Be3HgS2Se2 [R3m] / DFT (PBEsol) / volume 18.0 Å³ per atom